DFT results

[HSE06] α-alumina, Ca on the Al site, most stable configuration of each charge state (remark: the supercell may bias an open shell's anisotropy; not checked against measurements): rate of change of the formation energy with equibiaxial tensile strain in (001), charge +1, Fermi level at the top of the valence band = -253 meV/%, dE_f/dε for uniaxial stress ∥ [100] (ε > 0 in tension, q = +1, EF = E_VBM, min. over orientations) = -109 meV/%, max ∂E_form/∂ε for [100] uniaxial stress, tension positive, maximum taken over orientations, charge state q = +1, εF = VBM = -54 meV/%